{"compound": "PrCuOSe", "space_group": "P4/nmm", "method": "PBE", "density [g/cm³]": 6.85}
{"compound": "ThFe2P2", "space_group": "P4/nmm", "system": "treated as non-magnetic", "method": "r2SCAN", "density [g/cm³]": 9.22, "cohesive energy [eV/atom]": 5.17, "states at Fermi level [per eV per atom]": 0.811}
{"compound": "CoAs2O6", "space_group": "P-31m", "method": "r²SCAN+U", "density [g/cm³]": 5.66, "energy above competing phases [meV/atom]": -63}
{"compound": "Na2HgO2", "space_group": "I4/mmm", "method": "r2SCAN", "density [g/cm³]": 6.06, "energy above competing phases [meV/atom]": -143, "cohesive energy [eV/atom]": 2.87}
{"compound": "Ti7In", "space_group": "P-6m2", "method": "r2SCAN", "density [g/cm³]": 5.27, "cohesive energy [eV/atom]": 4.45, "states at Fermi level [per eV per atom]": 0.802}
{"compound": "NaCaP", "space_group": "F-43m", "method": "r2SCAN", "density [g/cm³]": 2.03, "energy above competing phases [meV/atom]": -47, "cohesive energy [eV/atom]": 3.19}
{"compound": "Sr3PCl3", "space_group": "Pm-3m", "method": "r²SCAN+rVV10", "density [g/cm³]": 3.09, "energy above competing phases [meV/atom]": 1, "cohesive energy [eV/atom]": 4.29}
{"compound": "CaRhSi3", "space_group": "Cmmm", "method": "r2SCAN", "density [g/cm³]": 4.18, "cohesive energy [eV/atom]": 4.89, "states at Fermi level [per eV per atom]": 0.381}
{"compound": "KMn2CuAs2", "space_group": "I41md", "method": "r2SCAN", "density [g/cm³]": 4.93, "energy above competing phases [meV/atom]": 60, "cohesive energy [eV/atom]": 3.28}
{"compound": "MoCrBH", "space_group": "P4/mbm", "system": "no spin", "method": "r2SCAN", "density [g/cm³]": 7.72, "cohesive energy [eV/atom]": 4.53, "states at Fermi level [per eV per atom]": 0.542}
{"compound": "BaMgSiS4", "space_group": "I222", "method": "r2SCAN", "density [g/cm³]": 2.89, "energy above competing phases [meV/atom]": 29, "cohesive energy [eV/atom]": 4.47}
{"compound": "CaZr2N2", "space_group": "P-3m1", "method": "r2SCAN", "density [g/cm³]": 5.25, "cohesive energy [eV/atom]": 5.93, "states at Fermi level [per eV per atom]": 0.422}
{"compound": "MgHgSiS4", "space_group": "I-4", "method": "r²SCAN+rVV10", "density [g/cm³]": 4.07, "energy above competing phases [meV/atom]": 50, "cohesive energy [eV/atom]": 3.66}
{"compound": "SrNi4P2", "space_group": "P42/mnm", "method": "r2SCAN", "density [g/cm³]": 6.75, "cohesive energy [eV/atom]": 4.47, "states at Fermi level [per eV per atom]": 0.776}
{"compound": "Cs2Co2O5", "space_group": "C2/m", "method": "r²SCAN+U", "density [g/cm³]": 5.00}
{"compound": "Hf2W2Re2Os", "space_group": "I4/mmm", "system": "no spin", "method": "r2SCAN", "density [g/cm³]": 18.50, "cohesive energy [eV/atom]": 7.77, "states at Fermi level [per eV per atom]": 0.46}
{"compound": "LiBiO2", "space_group": "Cc", "method": "rev-vdW-DF2", "density [g/cm³]": 7.18, "energy above competing phases [meV/atom]": 113}
{"compound": "YCoB4", "space_group": "Cmmm", "method": "r2SCAN", "density [g/cm³]": 5.57, "energy above competing phases [meV/atom]": -11, "states at Fermi level [per eV per atom]": 0.17}
{"compound": "B2 IrAl", "space_group": "Pm-3m", "method": "r2SCAN", "density [g/cm³]": 13.58, "energy above competing phases [meV/atom]": -132, "cohesive energy [eV/atom]": 6.40, "states at Fermi level [per eV per atom]": 0.18, "experiment": "density 13.709 g/cm³ (X-ray)"}
{"compound": "ordered Zr0.25Ti0.75H", "space_group": "Fm-3m", "method": "r2SCAN", "density [g/cm³]": 4.62, "cohesive energy [eV/atom]": 4.00, "states at Fermi level [per eV per atom]": 0.767}
{"compound": "Rb2PdI2Br4", "space_group": "I4/mmm", "method": "r²SCAN+rVV10", "density [g/cm³]": 4.70, "energy above competing phases [meV/atom]": 7, "cohesive energy [eV/atom]": 2.72}
{"compound": "demicheleite-(Cl) (BiSCl)", "space_group": "Pnma", "method": "rev-vdW-DF2", "density [g/cm³]": 5.92, "energy above competing phases [meV/atom]": -35, "experiment": "density 6.04 g/cm³ (298 K, X-ray)"}
{"compound": "SrIF", "space_group": "P4/nmm", "method": "r2SCAN", "density [g/cm³]": 4.66, "energy above competing phases [meV/atom]": -47, "cohesive energy [eV/atom]": 4.45}
{"compound": "β-AgAlO2", "method": "r2SCAN", "density [g/cm³]": 5.44, "energy above competing phases [meV/atom]": 83, "cohesive energy [eV/atom]": 5.14}